Computed values

Task: estimate the r²SCAN result for an O atom (of a hydroxyl; neighbours Ga at 1.89 Å (which has 4 O), Zn at 2.14 Å (5 O), In at 2.27 Å (5 O); H at 1.005 and 2.28 Å; 1.0 Å from the defect) at two interstitial H from a split H2 (charge 0; as one H on metal and a hydroxyl; the metals nearest to either H are Zn at 1.7 Å, Zn at 1.8 Å, Ga at 2.3 Å, Zn at 2.5 Å and In at 2.7 Å) in amorphous mixed oxide of indium, gallium and zinc in the atomic proportions 1:3:6 (remark: such values missed their lab check; a learned potential made the glass; the sign means little, as η is near 1).
Answer: quadrupole coupling C_Q of ¹⁷O 3.90 MHz and field-gradient asymmetry η 0.90

Q: What does rev-vdW-DF2 give for Al(CH₃O)(CH₃)₂ adsorbed on Al-terminated D023-ZrAl₃(110) (remark: this method missed its lab check on binding energies; some starts fell apart, so it may be short-lived)?
A: The harmonic free energy of adsorption at 10 Pa (200 °C) is -0.48 eV, the harmonic free energy of adsorption at 10 Pa (300 °C) is -0.19 eV and the harmonic free energy of adsorption at 10 Pa (400 °C) is 0.10 eV.

Task: estimate the DD-r²SCAN result for a C-for-O substitution next to a H interstitial in bixbyite In₂O₃ (space group No. 206) (net spin 1 μB at charge +2 and 0 μB at charge +1) (remark: it has rearranged away from the named sites; one charge is never the lowest (negative U); a lower electronic state was found; the host also self-traps holes; such barriers missed their lab check, and real ones can be far lower).
Answer: classical capture barrier from the configuration-coordinate curves (hole capture at charge +1) 0.84 eV and Marcus capture barrier (hole capture at charge +1) 0.59 eV

Task: estimate the dielectric-dependent r²SCAN hybrid on r²SCAN geometries result for Cd on Al's site at the threading edge (a-type) dislocation in AlN (space group P63mc) (Burgers vector 1/3⟨11-20⟩, line along [0001], glide plane (1-100), core structure: 4 ring, one defect per 10.0 Å of line) (remark: the same calculation in r2SCAN missed its lab check in Si; the clean core has a lower form, which was corrected for).
Answer: binding energy to the dislocation (positive if they attract, charge -1) 2.45 eV

Task: estimate the r²SCAN+rVV10 result for Ti(OiPr)4 adsorbed on fluorinated bixbyite Y2O3(111), with 3.1 bridging F per nm² (coverage 0.52 per nm², intact).
Answer: shortest bond from adsorbate O to surface Y 2.39 Å, shortest bond from adsorbate Ti to surface O 1.95 Å, largest change in Ti-O bond length on adsorption 0.134 Å and largest change in C-O bond length on adsorption 0.016 Å

Q: What does HSE give for a vacant Si site next to a H interstitial in 3C-SiC (in its lowest form at each charge) (remark: the spin is unsure; not checked against measurements)?
A: The relaxation volume (charge 0) is 4.1 Å³, the slope of the formation energy with tensile biaxial strain in the (001) plane (charge 0, minimum over orientations) is -92 meV/%, the slope of the formation energy with tensile biaxial strain in the (001) plane (charge 0, maximum over orientations) is -71 meV/%, the slope of the formation energy with tensile strain under uniaxial stress along [110] (charge 0, minimum over orientations) is -49 meV/% and the slope of the formation energy with tensile strain under uniaxial stress along [110] (charge 0, maximum over orientations) is -29 meV/%.

Q: What does rev-vdW-DF2 give for an ordered monolayer of the amine C8H19N (R-NH2 → RNH2*, R = octyl) on unmodified nickel (111) (4.81 molecules per nm², 1 per cell) (remark: this kind of calculation missed its lab check)?
A: The monolayer thickness (from the uncoated surface's top atom to the molecules', not counting H) is 10.8 Å.

Task: estimate the r²SCAN ΔSCF on r²SCAN+rVV10 geometries result for an O atom (bonded to H and O; donating an H bond to N) of intact adsorbed H2O2 on clean (0001) surface of β-Si₃N₄ (coverage 0.67 per nm²) (remark: not checked against measurements; the surface is metastable, as it has a lower form; at best metastable, as a reacted form is lower; less sure, as electrons probably drifted into a level that the hole pulls down).
Answer: core-level O 1s binding-energy shift (relative to O bonded to H and O in gaseous H2O2) -2.70 eV and final-state (screening) part of the O 1s shift (relative to O bonded to H and O in gaseous H2O2) -3.59 eV

Q: What does HSE06 ΔSCF on r²SCAN+rVV10 geometries give for a surface P atom (bonded to In, and to F and Cl of the adsorbate; 1.8 Å above the adsorbate-free surface's top heavy atom) beside reacted ClF3 (split into Cl (on In and P), 2 × F (on In) and F (on P)) on InP(110) (clean surface) (coverage 0.68 per nm²) (remark: its lab check passed, but had no case like this; other products may be lower; less sure, as electrons probably drifted into a level that the hole pulls down)?
A: The core-level P 2p3/2 binding energy (from the vacuum level of the adsorbate-free surface, calibrated to one measured line) is 136.72 eV and the core-level P 2p3/2 binding-energy shift (relative to the substrate's own line) is 3.38 eV.

Q: What does r²SCAN give for a N-for-O substitution in periclase (MgO) (net spin 1 μB at charge +4 and 0 μB at charge +3) (remark: it has rearranged away from the named sites; the spin is unsure; an unsure charge correction; one charge would lose its carrier to a band; such energies were too low in their lab check)?
A: The vertical emission energy if radiative (electron capture at charge +4) is 4.72 eV and the vertical photoionization energy (hole release from charge +4) is 0.97 eV.

Q: What does PBEsol ΔSCF on r²SCAN+rVV10 geometries give for a surface N atom (bonded to 3 Ga, and to Al of the adsorbate; 0.1 Å above the adsorbate-free surface's top heavy atom) beside reacted AlMe2(OiPr) (split into C4H10AlO (on Ga and N) and CH3 (on Ga)) on bare GaN(10-10) (coverage 1.01 per nm²) (remark: its lab check passed, but had no case like this; other products may be lower)?
A: The core-level N 1s binding energy (from the vacuum level of the adsorbate-free surface, calibrated to one measured line) is 402.21 eV and the core-level N 1s binding-energy shift (relative to the substrate's own line) is 0.13 eV.

Q: What does r²SCAN+rVV10 give for a bilayer of GaSe-type Ga2SeTe (Se-Ga-Ga-Te from the bottom) on SnSe2 midway between AbC AbbA and AbC BccB stacking (sites lettered from the bottom, anions in capitals, strained to a common lattice) (remark: not checked against measurements)?
A: The energy relative to AbC AbbA stacking is 19.59 meV per unit cell, the interlayer spacing between the facing atomic planes is 3.311 Å and the electrostatic potential step (vacuum above minus below) is 416.1 mV.

Q: What does HSE06 on r²SCAN geometries give for germanium interstitial in amorphous Zr₂Al₂O₇ (charge +1, Fermi level at mid-gap, mean over cells' lowest sites) (remark: not checked against measurements; a learned potential made the glass; charge or spin leaves the guest in some cells)?
A: The solution energy (against a free Ge atom) is -1.50 eV.

Q: What does rev-vdW-DF2 give for an ordered monolayer of the alcohol C8H18O (R-OH → RO* + H*, R = octyl, H* on a surface anion) on clean (1-102) facet of α-phase Al₂O₃ (2.74 molecules per nm², 2 per cell) (remark: not checked against measurements)?
A: The reaction energy per molecule (from the uncoated surface and the gas, negative if favourable) is -2.34 eV and the reaction energy per area (from the uncoated surface and the gas, negative if favourable) is -6.4 eV/nm².

Q: What does RPBE give for rhombohedral GeTe (space group No. 160) (polar rhombohedral structure, in biaxial tension in (10-10), equal strains in the plane, free along its normal)?
A: The mean in-plane true stress (at 0.8% biaxial strain) is 0.37 GPa, the mean in-plane true stress (at 2% biaxial strain) is 0.83 GPa and the mean in-plane true stress (at 4% biaxial strain) is 1.46 GPa.

Task: estimate the HSE06 on r²SCAN geometries result for interstitial Mo at the perfect 60° dislocation in cubic Si (space group No. 227) (Burgers vector 1/2⟨110⟩, line along ⟨110⟩, glide plane (111), core structure: glide set, with a 5/7 ring and its core atoms paired along the line, one defect per 15.4 Å of line) (remark: the same calculation in r2SCAN missed its lab check).
Answer: binding energy to the dislocation (positive if they attract, charge 0) 0.37 eV and binding energy to the dislocation (positive if they attract, charge +1) 0.51 eV